First-principles data

[rev-vdW-DF2//r²SCAN+rVV10] SiO2(101) (α-cristobalite, 4.9 Cl/nm²), etch step (*O)3SiCl + HF(g) → (*O)2SiClF + *OH (HF breaking the Si-O back bond), simulation box with 1.63 nm² in-plane area (remark: r2SCAN+rVV10 missed its lab check on barriers): activation energy from the adsorbed state = 1.17 eV, ΔE‡ measured from the separated reactants = 0.95 eV, backward activation energy Ea,b = 0.33 eV, effective barrier (largest energy rise from an earlier to a later state along the pathway) = 1.17 eV